Computed values

B2 CoSi, -1.5% isotropic strain within the (001) plane; r²SCAN+rVV10; D(E) averaged from about 0.2 eV below to about 0.2 eV above EF 0.469 states/eV per atom; avg. Fermi velocity vF 2.812 10⁵ m/s; degree of spin polarisation around EF -59.18 %; maximum atom-resolved spin moment 0.885 μ_B; ⟨σ∥⟩ (tension positive) -3.628 GPa
Sn4Ir4MgLi in #25, +1.5% isotropic strain within the (001) plane; PET-MAD-S 1.6 (machine-learned potential); volume 18.7 Å³/atom
Al6AgPtRu2 in #38; HISS; volume 14.1 Å³/atom
Sn3InAg4Ba2 in #115; HSE06; volume 27.0 Å³/atom
Al6CuRu2 in #12, at 5 GPa; SCAN; D(E) averaged from about 0.2 eV below to about 0.2 eV above EF 0.183 states/eV per atom
Pb6STe5 in #12, -1% isotropic strain within the (010) plane; PET-OMat-S (machine-learned potential); volume 33.6 Å³/atom
Hf2C in P-3m1; AM05; bulk modulus K 148 GPa
Na3Sr3Sb2Bi in #189; PBEsol; lowest optical phonon frequency at Γ (imaginary shown as negative) 64.05 cm⁻¹
VNiSb2 in #194; HSE06; calculated band gap Eg 0.00 eV
SnOsTaLi in #216; PBEsol; hole effective mass (harmonic mean over directions) 0.497 mₑ; GH 87.71 GPa; Hill Young's modulus EH 227.8 GPa; C11 265.1 GPa; C12 150.3 GPa
Mg3Tm in #221, using the TmIn3 cell parameters; PBEsol; magnetic moment 0.31 μ_B/atom
PtAuPd6 in #123; HISS+SOC; D(E) averaged from about 0.2 eV below to about 0.2 eV above EF 0.741 states/eV per atom
MnLiK2H6 in #164; LDA; C44 4.97 GPa; maximum atom-resolved spin moment 1.640 μ_B; νH 0.253; longitudinal wave velocity of the polycrystalline aggregate 4.258 km/s; vt (polycrystal) 2.448 km/s; Debye temperature from elastic wave velocities 349.9 K
AuLaTe2 in #58; MACE-MPA-0 (machine-learned potential) (remark: doubtful: it relaxed to a cell whose proportions differ from the given one's by over 8%); volume 35.2 Å³/atom
InPdV2Nb2 in #35, -1.6% strain applied along the [010] axis; PBEsol; D(E) averaged from about 0.4 eV below to about 0.4 eV above EF 0.823 states/eV per atom; strain-induced change in total energy 3.013 meV/atom; longitudinal stress in uniaxial tension (+) or compression (−) -3.422 GPa
K2MgCl2I2 in I4/mmm, at 1.5 GPa; PBEsol; bulk modulus K 28 GPa